Calculated properties

DFT-r2SCAN gives Mg3Co2O6 (C2/m) a bulk modulus K of 176 GPa.